Calculated properties

## Zr-Ag-In compound Zr2AgIn (space group P4/mmm, tetragonal), neutral vacant Zr site, 32-site supercell, all Δμ = 0 relative to the elemental phases
MACE-MPA-0 (machine-learned potential) results
defect formation energy: 1.6 eV